Calculated properties

| formula | space group | case | functional | remark | result |
|---|---|---|---|---|---|
| orthorhombic Nb$_7$B$_4$C$_4$ | No. 71 | r2SCAN structure, axes a < b < c | DFT-PBEsol | - | ρ₀λ product along a (constant mean free path approximation) 13.9 ×10⁻¹⁶ Ω m²; resistivity–mean free path product for transport along b, constant-λ approximation 16.6 ×10⁻¹⁶ Ω m²; c-axis ρ₀λ figure of merit in the constant-mean-free-path approximation 59.2 ×10⁻¹⁶ Ω m²; ρλ product (constant mean free path, from the direction-averaged conductivity) 20.1 ×10⁻¹⁶ Ω m² |
| orthorhombic Ta$_3$B$_4$ | No. 71 | - | DFT-PBEsol | not checked against measurements | ρ₀λ product along a (constant mean free path approximation) 8.74 ×10⁻¹⁶ Ω m²; resistivity–mean free path product for transport along b, constant-λ approximation 10.6 ×10⁻¹⁶ Ω m²; c-axis ρ₀λ figure of merit in the constant-mean-free-path approximation 12.4 ×10⁻¹⁶ Ω m²; direction-averaged ρ₀λ product (constant mean free path approximation) 10.4 ×10⁻¹⁶ Ω m² |
| hexagonal TiRuP | No. 189 | - | hybrid DFT (HSE06) | not checked against measurements; the lattice has imaginary phonons at 295 K in one or more functionals | ρ₀λ product along a (constant mean free path approximation) 27.2 ×10⁻¹⁶ Ω m²; c-axis ρ₀λ figure of merit in the constant-mean-free-path approximation 13.6 ×10⁻¹⁶ Ω m²; direction-averaged ρ₀λ product (constant mean free path approximation) 20.4 ×10⁻¹⁶ Ω m² |